DFT results

crystal & space group & system & method & remark & result \\
\hline
NbPtGe & P-6m2 & neutral Nb vacancy, 36-atom cell & MS0 & - & density of states within about 0.4 eV of the Fermi level 0.555 states/eV per atom \\
Mg2Y & I41/amd & (001) surface, 20.6 Å film & r2SCAN+D3(BJ)-ATM+SOC & - & density of states within about 0.2 eV of the Fermi level 0.973 states/eV per atom \\
tetragonal ScTa₂Ga₄(101) slab & No. 139 & 12.6 Å film & r2SCAN meta-GGA & - & mean distance to the nearest neighbour 2.682 Å; distance between the film's outermost nuclei 10.97 Å; shortest distance between two atoms 2.618 Å \\
rhombohedral BaRh₂Zn(112̄0) slab & No. 166 & 4.4 Å film & r2SCAN meta-GGA & doubtful & work function 3.7 eV \\